DFT results

cubic AlHf4S8 (space group F-43m) was studied in r2SCAN+rVV10, where its crystallographic density Dx equals 6.18 g/cc, its energy relative to the most stable decomposition products equals 39 meV per atom, its atomisation energy per atom equals 5.89 eV atom⁻¹ and its density of states at the Fermi energy equals 0.28 per eV per atom.
trigonal CaAl2CO2 (space group P-3m1) was studied in r²SCAN, where its crystallographic density Dx equals 3.11 g/cc, its energy relative to the most stable decomposition products equals 87 meV per atom and its atomisation energy per atom equals 5.77 eV atom⁻¹.
Within r²SCAN, rhombohedral AuScO2 (space group R-3m) is found to have a crystallographic density Dx of 8.24 g/cc and an atomisation energy per atom of 5.71 eV atom⁻¹.
Within PBEsol, orthorhombic Tb2GeSiH2 (space group Amm2) is found to have a crystallographic density Dx of 7.89 g/cc and a density of states at the Fermi energy of 0.15 per eV per atom.